r²SCAN gives CoCuLu2O6 (space group P21/c, No. 14) a G of 95 GPa and a modulus of elasticity in tension of 247 GPa.

r²SCAN+rVV10 gives KNbAs2O8 (space group R-3, No. 148) a G of 19 GPa and a modulus of elasticity in tension of 41 GPa.

r²SCAN predicts that orthorhombic NiGe (space group Pnma) has a G of 71.2 GPa and a modulus of elasticity in tension of 184 GPa.

r²SCAN gives AgCaAs (space group P-62m, No. 189) a G of 41 GPa and a modulus of elasticity in tension of 101 GPa.